Computed values

formula	space group	method	energy of formation [eV per atom]	experimental value
Cd1 Fe2 O4	R3m	DFT (r2SCAN)	-1.47	Cd1 Fe2 O4 (Fd-3m): formation enthalpy -1069.8 kJ/mol